First-principles data

When Mn<sub>2</sub>GaS<sub>4</sub> [Fd-3m] is calculated with DFT (r2SCAN), the average atomic basin volume of manganese from Bader analysis is 10.5 Å³, the average atomic basin volume of gallium from Bader analysis is 13.1 Å³ and the average atomic basin volume of sulfur from Bader analysis is 24.8 Å³.
We ran DFT (r2SCAN) on antiperovskite Mg<sub>3</sub>BiN and found that its average atomic basin volume of magnesium from Bader analysis is 5.9 Å³, its average atomic basin volume of bismuth from Bader analysis is 46.2 Å³ and its average atomic basin volume of nitrogen from Bader analysis is 21.1 Å³.